VZrNb16 (C2/m) / DFT-r2SCAN / mean bond length at the V site for 8-fold coordination 2.839 Å / mean bond length at the Zr site for 8-fold coordination 2.896 Å
V3NbS12 (P1) / rev-vdW-DF2 / mean bond length at the V site for 8-fold coordination 2.471 Å